Simulation summary

[DFT-r2SCAN] chlorine incorporated in place of oxygen in an amorphous InGaZnO₄ network quenched at 3 kelvin per picosecond (remark: a learned potential made the glass; not checked against measurements; some of the neutral vacancies are shallow in r2SCAN, and may ionise in a larger cell): standard deviation over sites of the Fermi level, counted upwards from the conduction band minimum, at which the ion takes two electrons and parts into a neutral O vacancy and a distant ion (charge +1) = 0.24 eV
[DD-PBE0] single F-for-O substitution in an amorphous oxide with cation composition In:Ga:Zn = 2:3:1 (remark: a learned potential made the glass; not checked against measurements; some of the neutral vacancies are shallow in r2SCAN, and may ionise in a larger cell): standard deviation over sites of the Fermi level, counted upwards from the conduction band minimum, at which the ion takes two electrons and parts into a neutral O vacancy and a distant ion (charge +1) = 0.28 eV